{"compound": "ZnBeTe2(010) slab", "space_group": "Pmc21", "system": "t_film = 14.3 Å", "method": "r2SCAN+rVV10", "computed E_gap [eV]": 2.17}
{"compound": "MgSr5(10-10) slab", "space_group": "P-62m", "system": "t_film = 18.2 Å", "method": "DFT-HSE06", "computed E_gap [eV]": 0.00}
{"compound": "V2WO6", "space_group": "P42/mnm", "method": "DFT-HSE06", "remark": "doubtful", "computed E_gap [eV]": 1.13}
{"compound": "ordered Sc2S2.5Se0.5(010) slab", "space_group": "C2/m", "system": "t_film = 3.7 Å", "method": "DFT-HSE06", "computed E_gap [eV]": 2.68}
{"compound": "Zn4Ir2Ca(101) slab", "space_group": "I4/mmm", "system": "t_film = 12.3 Å", "method": "HSEsol", "computed E_gap [eV]": 0.00}
{"compound": "PbSe", "space_group": "P63/mmc", "lab value": "PbSe (cubic, Fm-3m): band gap 0.28 eV", "method": "HSE12+SOC", "computed E_gap [eV]": 0.21}
{"compound": "Ga4Ni3Sr3(11-20) slab", "space_group": "R3m", "system": "t_film = 15.4 Å", "method": "DFT-HSE06", "computed E_gap [eV]": 0.00}
{"compound": "BaGeAs", "space_group": "P-6m2", "method": "DFT-HSE06", "computed E_gap [eV]": 0.00}
{"compound": "WTa5(110) slab", "space_group": "P4/mmm", "system": "t_film = 6.9 Å", "method": "HISS", "computed E_gap [eV]": 0.00}
{"compound": "RuWO4", "space_group": "Cmmm", "method": "DFT (LDA)", "computed E_gap [eV]": 0.00}
{"compound": "SnTaZrSe6", "space_group": "Cm", "system": "2D sheet, layer count 1", "method": "HSE06+D3(BJ)", "computed E_gap [eV]": 0.00}
{"compound": "Al4CuCo3(110) slab", "space_group": "P4/mmm", "system": "t_film = 10.0 Å", "method": "DFT-r2SCAN", "computed E_gap [eV]": 0.00}
{"compound": "AlGaS3", "space_group": "Cmc21", "system": "2D sheet, 2-layer stack", "method": "HSE06+D3", "computed E_gap [eV]": 3.79}
{"compound": "AlIn2As2Sb(100) slab", "space_group": "I-4m2", "system": "t_film = 4.3 Å", "method": "DFT-HSE06", "computed E_gap [eV]": 1.66}
{"compound": "VCrRuGa", "space_group": "F-43m", "system": "(110) surface, 6.3 Å film", "method": "DFT-PBEsol", "remark": "doubtful", "computed E_gap [eV]": 0.00}
{"compound": "Ga2Co(010) slab", "space_group": "Fddd", "system": "t_film = 8.7 Å", "method": "AM05", "computed E_gap [eV]": 0.00}